| crystal | space group | functional | result |
|---|---|---|---|
| Ba3LaInS6 | R-3c | r2SCAN+rVV10 | Ba 5p electron count per atom (filled states) 6.0; VBM-referenced center of mass of the occupied Ba 5p partial DOS -11.73 eV; La 5d electron count per atom (filled states) 1.8; La 4f electron count per atom (filled states) 0.2; VBM-referenced center of mass of the occupied La 4f partial DOS -0.88 eV; In 5s electron count per atom (filled states) 0.9 |
| CuHPO3·2H2O | P2_12_12_1 | r²SCAN | Cu 3d electron count per atom (filled states) 9.2; VBM-referenced center of mass of the occupied Cu 3d partial DOS -1.82 eV; H 1s electron count per atom (filled states) 0.5; VBM-referenced center of mass of the occupied H 1s partial DOS -6.45 eV; P 3p electron count per atom (filled states) 1.5; VBM-referenced center of mass of the occupied P 3p partial DOS -5.97 eV |
| Y5RuPd4 | P4/mmm | r²SCAN | Y 4d electron count per atom (filled states) 2.0; DOS-weighted average of E − EF over occupied Y 4d states -2.37 eV; Ru 4d electron count per atom (filled states) 7.5; DOS-weighted average of E − EF over occupied Ru 4d states -1.78 eV; Pd 4d electron count per atom (filled states) 9.3; DOS-weighted average of E − EF over occupied Pd 4d states -3.43 eV |
| NaHgAs | Fddd | r2SCAN+rVV10 | Hg 5d electron count per atom (filled states) 9.9; VBM-referenced center of mass of the occupied Hg 5d partial DOS -7.17 eV; As 4s electron count per atom (filled states) 1.8; VBM-referenced center of mass of the occupied As 4s partial DOS -10.33 eV; As 4p electron count per atom (filled states) 4.4; VBM-referenced center of mass of the occupied As 4p partial DOS -1.84 eV |